PBEsol predicts that Ti$_8$Al$_2$BiSb (P$\bar{1}$) has a formation energy of -0.3 eV/atom.

Experimentally, GeO2 (P42/mnm) has a band gap of 4.68 eV (rutile). QSGW predicts that tetragonal GeO$_2$ has a calculated band gap of 5.3 eV.